DFT (r2SCAN) predicts that Sc$_2$NiZnC [P4/mmm] has a ΔH$_f$ of -0.43 eV/atom. DFT (r2SCAN) predicts that NiRhCu$_6$ [P4/mmm] has a ΔH$_f$ of 0.04 eV/atom. DFT (r2SCAN) gives Ba$_4$Cu$_2$O$_7$ [P2$_1$/c] a ΔH$_f$ of -2.12 eV/atom. DFT (r2SCAN) gives Y$_2$Ni$_3$RuAs$_4$ [P$\bar{4}$m2] a ΔH$_f$ of -0.81 eV/atom. Measurements on Fe2Si (phase not stated) find a formation enthalpy of -77.9 kJ/mol. DFT (r2SCAN) predicts that diiron silicide (Fe$_2$Si) [P4/mmm] has a ΔH$_f$ of -0.15 eV/atom. DFT (r2SCAN) predicts that Fe$_3$PdP$_8$ [P2/m] has a ΔH$_f$ of -0.39 eV/atom. r2SCAN+rVV10 gives AcUHfS$_6$ [P$\bar{3}$1c] a ΔH$_f$ of -1.87 eV/atom. DFT (r2SCAN) predicts that Sc$_2$Ni$_6$Ga [C2/m] has a ΔH$_f$ of -0.41 eV/atom. r2SCAN+rVV10 gives CeSeBr [P2$_1$/c] a ΔH$_f$ of -2.19 eV/atom. r2SCAN+rVV10 gives NdYbSe$_3$ [Cmcm] a ΔH$_f$ of -2.06 eV/atom. DFT (r2SCAN) gives NiPd$_2$Cu$_6$ [C2/m] a ΔH$_f$ of -0.05 eV/atom. DFT (r2SCAN) predicts that TiZnGa [P$\bar{6}$m2] has a ΔH$_f$ of -0.39 eV/atom. DFT (r2SCAN) predicts that MgPd$_2$Al [Fm$\bar{3}$m] has a ΔH$_f$ of -0.83 eV/atom. DFT (r2SCAN) gives LaPdCuGe$_2$ [P4/nmm] a ΔH$_f$ of -0.72 eV/atom. DFT (r2SCAN) gives ZrAgZn [C2/m] a ΔH$_f$ of -0.16 eV/atom. DFT (r2SCAN) gives NbBe$_3$ [R$\bar{3}$m] a ΔH$_f$ of -0.26 eV/atom.